We ran r2SCAN+rVV10 on Pb₂₆BeS₂₇ in #44 and found that its magnetic moment is 0.00 μB/atom.
We ran DFT-r2SCAN on Ni₂₆Pt₅AuGe₃₁B in #6 and found that its magnetic moment is 0.00 μB/atom.
We ran r2SCAN+rVV10 on ThFe2Co2Si2P10 in C2/m and found that its magnetic moment is 0.00 μB/atom.
We ran DFT-r2SCAN on alpha-rhodium sesquioxide and found that its magnetic moment is 0.00 μB/atom.
When WReCo₂P₂ in #31 is calculated with DFT-r2SCAN, the magnetic moment is 0.18 μB/atom.
We ran DFT-r2SCAN on lithiotantite (LiTa₃O₈) and found that its magnetic moment is 0.00 μB/atom.
We ran DFT-r2SCAN on cadmium chloride hydroxide in #164 and found that its magnetic moment is 0.00 μB/atom.
When LiIrCuZn₃ in #156 is calculated with DFT-r2SCAN, the magnetic moment is 0.00 μB/atom.
We ran r2SCAN+rVV10 on sodium bismuth disulfide in #92 and found that its magnetic moment is 0.00 μB/atom.
When Ba₄Cu₃O₆(SeO₃) in #160 is calculated with r2SCAN+U, the magnetic moment is 0.00 μB/atom.
When YCuMg₂W₄O₁₆ in #13 is calculated with DFT-HSE06, the magnetic moment is 0.00 μB/atom.
We ran DFT-HSE06 on BeAl₂Si₂C₄ in #194 and found that its magnetic moment is 0.00 μB/atom.
When IrPd₃Pt₄Si₄ in #215 is calculated with OFR2, the magnetic moment is 0.00 μB/atom.
When La₆Zn₄O₁₃ in #8 is calculated with r2SCANh, the magnetic moment is 0.00 μB/atom.
We ran r2SCAN+U on Cu3Nb2O8 in P-1 and found that its magnetic moment is 0.00 μB/atom.
We ran r2SCAN+rVV10 on SeO2 in P212121 and found that its magnetic moment is 0.00 μB/atom.